CCSD(T) embedded in RPA+ gives N migration by the interstitial mechanism in SnO2 (rutile, charge +1, unpaired electrons: 2) (remark: If the spin changes on the way, to 0 unpaired electrons, the barrier in r2SCAN could be as low as 1.06 eV; If the spin changes on the way, to 0 unpaired electrons, the barrier in HSE06 could be as low as 1.03 eV; this method missed its lab check) an energy barrier to migration along [1 -1 0] of 1.43 eV. r²SCAN gives diffusion of Se-site Cl via Se vacancies in bulk 2H-tungsten diselenide (q=+1) (remark: this method missed its lab check) an Em in the (0 0 1) plane of 3.14 eV.